DFT results

β-Ga<sub>2</sub>O<sub>3</sub> (space group #12), Ag<sub>Ga</sub>, charge +1, spin 1/2, on the Ga site with 6 O at a mean 2.00 Å, about C1 symmetry, nucleus: O with 2 Ga at 1.87 to 2.00 Å and 1 Ag at 2.00 Å, 3.23 Å from the atom with the most spin; DD-PBE0 on HSE06 geometries; ¹⁷O A<sub>iso</sub> -15.1 MHz; ¹⁷O anisotropic HFCC A<sub>aniso</sub> (A∥ = A<sub>iso</sub> + 2A_aniso) -10.2 MHz; local spin population from Voronoi analysis 0.057 electrons